Simulation summary

Q: What does r2SCAN meta-GGA give for an In atom (bonded to 6 O; 3.77 Å from the defect) at interstitial H (charge -1; as H on metal; nearest metals Zn at 1.7 Å, Zn at 1.8 Å, In at 2.6 Å, In at 2.9 Å and Ga at 3.0 Å) in a-InGaZnO (In:Ga:Zn = 5:1:6) (remark: such values missed their lab check, which had only other elements; a learned potential made the glass; usually not the lowest form at this charge)?
A: The quadrupole coupling C_Q of ¹¹⁵In is -403 MHz and the field-gradient asymmetry η is 0.40.

Q: What does HSE06 on r²SCAN geometries give for an In atom (bonded to 5 O at 2.05 to 2.31 Å) in a-InGaZnO (In:Ga:Zn = 3:1:2) (undefected host, quenched structure no. 1) (remark: such values missed their lab check, which had only other elements; a learned potential made the glass)?
A: The quadrupole coupling C_Q of ¹¹⁵In is -220 MHz.

Q: What does HSE06 on r²SCAN geometries give for an In atom (bonded to 5 O; to 6 O without the defect; 2.55 Å from the defect) at an O vacancy holding one H (charge +1; as H on metal; the missing O was bonded to 1 In, 1 Ga and 1 Zn; nearest metals Ga at 1.9 Å, Zn at 2.3 Å, In at 2.6 Å, Zn at 3.0 Å and In at 3.5 Å) in a-InGaZnO (In:Ga:Zn = 4:2:3) (remark: such values missed their lab check, which had only other elements; a learned potential made the glass; the sign means little, as η is near 1)?
A: The quadrupole coupling C_Q of ¹¹⁵In is -183 MHz.

Task: estimate the r2SCAN meta-GGA result for an In atom (bonded to 4 O at 2.02 to 2.10 Å) in low-density non-crystalline InGaZnO4 (mass density 4.75 g/cm³) (undefected host, quenched structure no. 2) (remark: such values missed their lab check, which had only other elements; a learned potential made the glass).
Answer: quadrupole coupling C_Q of ¹¹⁵In -267 MHz and field-gradient asymmetry η 0.26

Q: What does r²SCAN with semicore states give for an In atom (bonded to 6 O at 2.06 to 2.30 Å) in amorphous InGaO_x (In/Ga = 1/1) (undefected host, quenched structure no. 2) (remark: such values missed their lab check, which had only other elements; a learned potential made the glass)?
A: The quadrupole coupling C_Q of ¹¹⁵In is -221 MHz.

Task: estimate the HSE06 on r²SCAN geometries result for an In atom (neighbours O at 2.01, 2.04 and 2.07 Å; H at 1.77 Å; nearest metal Ga at 3.32 Å; 1.77 Å from the defect) at an O vacancy holding two H (charge +2; as one H on metal and a hydroxyl; the missing O was bonded to 3 In; nearest metals In at 1.8 Å, In at 2.3 Å, In at 2.3 Å, In at 3.2 Å and In at 3.6 Å) in a-InGaZnO (In:Ga:Zn = 10:1:1) (remark: such values missed their lab check, which had only other elements; a learned potential made the glass).
Answer: quadrupole coupling C_Q of ¹¹⁵In -66 MHz and field-gradient asymmetry η 0.81

Q: What does r2SCAN meta-GGA give for an In atom (bonded to 6 O; 3.96 Å from the defect) at an O vacancy (charge +2; the missing O was bonded to 2 In and 1 Ga; nearest metals In at 2.1 Å, Ga at 2.4 Å, In at 2.8 Å, In at 3.1 Å and In at 3.5 Å) in amorphous InGaO_x (In/Ga = 3/1) (remark: such values missed their lab check, which had only other elements; a learned potential made the glass; includes a lasting rearrangement of the glass)?
A: The quadrupole coupling C_Q of ¹¹⁵In is -149 MHz and the field-gradient asymmetry η is 0.53.

Task: estimate the r2SCAN meta-GGA result for an In atom (bonded to 6 O; 3.71 Å from the defect) at interstitial H (charge -1; as H on metal; nearest metals In at 1.8 Å, In at 2.0 Å, In at 2.2 Å, In at 3.0 Å and In at 3.4 Å) in In2O3 (amorphous) (remark: such values missed their lab check, which had only other elements; a learned potential made the glass; usually not the lowest form at this charge; includes a lasting rearrangement of the glass).
Answer: quadrupole coupling C_Q of ¹¹⁵In 120 MHz and field-gradient asymmetry η 0.36

Q: What does HSE06 on r²SCAN geometries give for an In atom (bonded to 4 O and 1 H; to 5 O without the defect; 1.92 Å from the defect) at an O vacancy holding one H (charge +1; as H on metal; the missing O was bonded to 1 In, 2 Ga and 1 Zn; nearest metals Ga at 1.8 Å, Ga at 2.1 Å, In at 2.2 Å, Zn at 2.4 Å and Zn at 3.6 Å) in a-InGaZnO (In:Ga:Zn = 1:2:1) (remark: such values missed their lab check, which had only other elements; a learned potential made the glass)?
A: The quadrupole coupling C_Q of ¹¹⁵In is 338 MHz.

Q: What does LAK on r²SCAN geometries give for an In atom (neighbours O at 2.08, 2.13, 2.13, 2.15 and 2.35 Å; nearest metal In at 3.19 Å; 2.75 Å from the defect) at an O vacancy (charge +2; the missing O was bonded to 2 In and 2 Zn; nearest metals In at 2.0 Å, Zn at 2.4 Å, In at 2.7 Å, Zn at 2.8 Å and In at 3.4 Å) in amorphous In-Ga-Zn oxide (In:Ga:Zn = 4:1:1) (remark: such values missed their lab check, which had only other elements; a learned potential made the glass; includes a lasting rearrangement of the glass)?
A: The quadrupole coupling C_Q of ¹¹⁵In is -206 MHz and the field-gradient asymmetry η is 0.64.

Task: estimate the LAK on r²SCAN geometries result for an In atom (bonded to 5 O at 2.01 to 2.31 Å) in amorphous In-Ga-Zn oxide (In:Ga:Zn = 2:2:1) (defect-free, quenched sample 4) (remark: such values missed their lab check, which had only other elements; a learned potential made the glass).
Answer: quadrupole coupling C_Q of ¹¹⁵In -351 MHz

Q: What does r2SCAN meta-GGA give for an In atom (bonded to 6 O; 3.63 Å from the defect) at an O vacancy holding one H (charge -1; as H on metal; the missing O was bonded to 1 In and 2 Ga; nearest metals Ga at 2.0 Å, In at 2.1 Å, Ga at 2.2 Å, Ga at 2.6 Å and Ga at 3.4 Å) in a-InGaZnO (In:Ga:Zn = 2:3:1) (remark: such values missed their lab check, which had only other elements; a learned potential made the glass; it may ionize in a larger cell; metals trap two of the electrons, and in HSE06 such forms are almost never as stable as charge +1)?
A: The quadrupole coupling C_Q of ¹¹⁵In is -104 MHz and the field-gradient asymmetry η is 0.54.